Simulation summary

At the r²SCAN level, Rh4NbHfB4 (space group P1) shows a ρ of 10.45 g/cm³, an E_hull (compound itself excluded from the hull) of 32 meV/atom, an atomization energy per atom of 6.64 eV per atom and a Fermi-level density of states of 0.35 per eV per atom.
At the PBEsol against the same mixture level, AuBaO2Br (space group Ama2) (compare: mixture) shows an E(compound) − E(competing-phase mixture) in PBEsol of 232 meV/atom.
At the r²SCAN level, AlUSi (space group I-4m2) (remark: the magnetic order is undecided) shows a site magnetic moment (max.) of 2.46 μ_B, a net magnetization of 0.00 T, a magnitude of the spin polarisation P at the Fermi energy of 5 % and an energy advantage of parallel spin alignment over the best alternative arrangement of -12 meV per magnetic atom.
At the r²SCAN level, FeMnSr4N4 (space group Cm) shows an atomic volume of 18 A^3/atom.
According to HSE06, PN2H (phosphorus nitride imide) (space group P1) has a calculated bandgap energy of 5.6 eV.
At the an optimally tuned hybrid (PBE-based) level, RbCsBr2 (space group Fm-3m) shows an optimally tuned short-range exact-exchange fraction of 49.0 % and a spread of the Wannier function used for tuning of 2.09 Å².
At the r²SCAN level, LiBaAs (space group P63/mmc) shows a K0 of 38 GPa.
At the r²SCAN level, RhMn (space group Pnma) shows a ρ of 9.43 g/cm³, an E_hull (compound itself excluded from the hull) of 95 meV/atom, an atomization energy per atom of 4.66 eV per atom and a Fermi-level density of states of 1.09 per eV per atom.
At the PBEsol against the same mixture level, FeMnRbS3 (space group C2221) (compare: mixture) shows an E(compound) − E(competing-phase mixture) in PBEsol of -69 meV/atom.
At the PBE level, BaAuAl2Ge (space group I4mm) shows an atomic volume of 23 A^3/atom.
According to PBE, IrAuF7 (space group Imma) has an atomic volume of 22 A^3/atom.
At the r²SCAN level, Fe2GeN3 (space group Cmc21) shows a site magnetic moment (max.) of 3.24 μ_B, a net magnetization of 0.00 T, a magnitude of the spin polarisation P at the Fermi energy of 0.0 % and an energy advantage of parallel spin alignment over the best alternative arrangement of -276 meV per magnetic atom.
At the r²SCAN level, CrTi2B6 (space group P6/mmm) shows a K0 of 250 GPa.
According to r2SCAN+rVV10, CdCsAs (space group P-6m2) has a magnetization M of 0.0 μ_B/atom.
At the r²SCAN level, ZnCuO2 (space group P-4m2) (bands: r2scan) shows a W (frontier d band) of 1.60 eV, a largest hopping integral in the frontier d bands of 0.167 eV, an effective lattice dimensionality set by the strong intersite hopping amplitudes of 2 and a variation in orbital energy among the frontier d orbitals of 0.00 eV.
According to r2SCAN+rVV10, KNaS (space group Pnma) has an atomic volume of 24 A^3/atom.
According to r2SCAN+rVV10, CuCsCl2 (space group Amm2) has a magnetization M of 0.0 μ_B/atom.
At the r2SCAN+U level, VCuF8 (space group C2/m) shows a ρ of 3.15 g/cm³.
At the r²SCAN level, EuOCl (space group R-3m) (remark: the magnetic order is undecided) shows a site magnetic moment (max.) of 5.97 μ_B, a net magnetization of 1.11 T and an energy advantage of parallel spin alignment over the best alternative arrangement of 0.1 meV per magnetic atom.
At the r2SCAN0 level, Rb3LaBr6 (space group R-3) shows a magnetization M of 0.0 μ_B/atom.
According to HSE06, Ga2Te3 (gallium sesquitelluride) (space group Cc) has a calculated bandgap energy of 1.4 eV. In the lab, Ga2Te3 (sphalerite type, F-43m) shows a band gap of 1.1 eV.
At the r2SCAN+U level, TcMnO3 (space group R3c) shows a magnetization M of 0.0 μ_B/atom.
According to r²SCAN, Fe2Ga9 (space group I4/mmm) has a site magnetic moment (max.) of 2.26 μ_B, a net magnetization of 0.00 T, a magnitude of the spin polarisation P at the Fermi energy of 0.0 % and an energy advantage of parallel spin alignment over the best alternative arrangement of -58 meV per magnetic atom.
At the r2SCAN+U level, Pb2MnWO6 (space group R3m) shows a formation energy of -1.9 eV per atom.